DFT results

Task: estimate the r²SCAN result for iron at the aluminum position in Ti3W3Al2C4 (titanium tungsten aluminum carbide) [P-3m1, no. 164] (Fe doping level: 16.7%).
Answer: electronic DOS in a window of about ±0.4 eV centered on the Fermi energy 0.337 states/eV per atom, near-EF spin polarization -5.07 %, total spin magnetic moment of the cell 3.517 μB and highest spin magnetic moment among all atomic sites 3.104 μB

Task: estimate the PBE result for CN2Ta6 [P312, no. 149].
Answer: electronic DOS in a window of about ±0.4 eV centered on the Fermi energy 0.315 states/eV per atom, modulus of rigidity (Hill average) 152.2 GPa, Young's modulus E in the Hill approximation 386.5 GPa, ω_max(Γ) of the simulation cell 675.8 cm^-1 and energy of mixing ΔE_mix (reference states: Ta2N and Ta2C, both in space group P-31m) -28.75 meV per atom

Q: What does rVV10 give for Mo2O5S3VW [Cm, no. 8] (remark: doubtful)?
A: The electronic DOS in a window of about ±0.4 eV centered on the Fermi energy is 0.191 states/eV per atom.

Q: What does PBEsol give for a neutral vacant lithium site in intermetallic LiMg2Pt [Fm-3m, no. 225] (32 atoms per supercell)?
A: The electronic DOS in a window of about ±0.4 eV centered on the Fermi energy is 0.346 states/eV per atom.

Q: What does PBEsol give for HgBa2CuO4 [P4/mmm] (remark: doubtful)?
A: The electronic DOS in a window of about ±0.4 eV centered on the Fermi energy is 0.100 states/eV per atom.

Q: What does PBE give for a neutral tantalum-on-tin antisite in intermetallic Ta6SnPb [Pm-3, no. 200] (32 atoms per supercell) (remark: doubtful: the average over energy may be far from the value at the Fermi level itself, and can even change the other way)?
A: The electronic DOS in a window of about ±0.4 eV centered on the Fermi energy is 0.855 states/eV per atom.

Task: estimate the rev-vdW-DF2 result for bismuth at the tungsten position in CNNbW [Pmm2, no. 25] (Bi doping level: 25%).
Answer: electronic DOS in a window of about ±0.4 eV centered on the Fermi energy 0.267 states/eV per atom

Q: What does PBEsol give for La substituting for Y in YB2C2 [P4/mbm] (1 in 8)?
A: The electronic DOS in a window of about ±0.4 eV centered on the Fermi energy is 0.173 states/eV per atom.

Task: estimate the LDA result for Bi substituting for Sn (site 1 of 2) in Sn2Pb3Ge5 [R3m] (25% Bi).
Answer: electronic DOS in a window of about ±0.4 eV centered on the Fermi energy 0.173 states/eV per atom

Task: estimate the PBE result for ordered Hf0.5Ti0.5N [P-3m1, no. 164].
Answer: electronic DOS in a window of about ±0.4 eV centered on the Fermi energy 0.433 states/eV per atom

Q: What does LDA (VWN) give for vanadium metal [Im-3m, no. 229]?
A: The electronic DOS in a window of about ±0.4 eV centered on the Fermi energy is 1.629 states/eV per atom.

Q: What does PBEsol give for fluorine at the hydrogen position in MoH (molybdenum hydride) [P42/mmc, no. 131] (F doping level: 6.25%)?
A: The electronic DOS in a window of about ±0.4 eV centered on the Fermi energy is 0.561 states/eV per atom.

Task: estimate the PBEsol result for Ta5TiC6 (tantalum titanium carbide) [Cmmm, no. 65] (remark: doubtful).
Answer: electronic DOS in a window of about ±0.4 eV centered on the Fermi energy 0.305 states/eV per atom

Q: What does optB88-vdW give for Cl substituting for Se (next to 3 W) in WTaSe2Te2 [P3m1] (1 in 8)?
A: The electronic DOS in a window of about ±0.4 eV centered on the Fermi energy is 0.477 states/eV per atom.

Task: estimate the PBEsol result for carbon at the nitrogen position in epsilon-triiron nitride (C doping level: 16.7%).
Answer: electronic DOS in a window of about ±0.4 eV centered on the Fermi energy 0.911 states/eV per atom, near-EF spin polarization -33.54 %, total spin magnetic moment of the cell 34.43 μB and highest spin magnetic moment among all atomic sites 1.960 μB

Q: What does optB88-vdW give for strontium at the barium position in hexagonal barium cobaltate (Sr doping level: 16.7%) (remark: doubtful: the cells may differ in a second way, such as a distortion that only some of them made, so their differences needn't come from the stated change)?
A: The electronic DOS in a window of about ±0.4 eV centered on the Fermi energy is 0.446 states/eV per atom.

Q: What does PBE+D3(BJ)-ATM give for PtPd2 [P-3m1] (remark: doubtful)?
A: The electronic DOS in a window of about ±0.4 eV centered on the Fermi energy is 1.554 states/eV per atom.

Task: estimate the PBEsol result for Zn3SnTe4 (zinc tin telluride) [Pm-3m, no. 221] (remark: doubtful).
Answer: electronic DOS in a window of about ±0.4 eV centered on the Fermi energy 0.256 states/eV per atom

Task: estimate the r²SCAN result for arsenic at the germanium position in ordered NiGe0.25Si0.75 [R3, no. 146] (1-in-4 replacement).
Answer: electronic DOS in a window of about ±0.4 eV centered on the Fermi energy 0.359 states/eV per atom

Q: What does PBE give for CNZr2 [P-6m2, no. 187]?
A: The electronic DOS in a window of about ±0.4 eV centered on the Fermi energy is 0.264 states/eV per atom.

Task: estimate the PBEsol result for a neutral hydrogen interstitial in ordered Ta0.5Nb0.5C [P3m1, no. 156] (36 atoms per supercell).
Answer: electronic DOS in a window of about ±0.4 eV centered on the Fermi energy 0.398 states/eV per atom

Task: estimate the LDA result for VMoC [Cm] (under +1% of biaxial strain in the (11-20) plane).
Answer: electronic DOS in a window of about ±0.4 eV centered on the Fermi energy 0.518 states/eV per atom

Task: estimate the PBEsol result for chromium at the molybdenum position (site 1 of 2) in molybdenum mononitride [P63/mmc, no. 194] (1-in-16 replacement) (remark: doubtful).
Answer: electronic DOS in a window of about ±0.4 eV centered on the Fermi energy 0.455 states/eV per atom

Q: What does PBE give for gold at the platinum position in MgCu2-type Pt2Sr (1-in-16 replacement)?
A: The electronic DOS in a window of about ±0.4 eV centered on the Fermi energy is 0.572 states/eV per atom.